Computed values

Rh2CoCu2Al5(010) slab [Amm2], d_slab = 8.3 Å by r²SCAN -> density of states within about 0.2 eV of the Fermi level 0.394 states/eV per atom, spin polarisation near the Fermi level 0.33 %, largest spin moment on one atom 0.948 μB
Hf4MnRh3 [P4/mmm], (110) surface, 6.8 Å film by r²SCAN -> density of states within about 0.2 eV of the Fermi level 0.612 states/eV per atom, spin polarisation near the Fermi level -17.40 %, largest spin moment on one atom 3.590 μB
Zr6VGa2 [P-62m], (10-10) surface, 13.0 Å film by HSE06 -> density of states within about 0.2 eV of the Fermi level 0.746 states/eV per atom
MgWRh2(110) slab [P4/mmm], d_slab = 10.1 Å by HSE06 -> density of states within about 0.2 eV of the Fermi level 0.439 states/eV per atom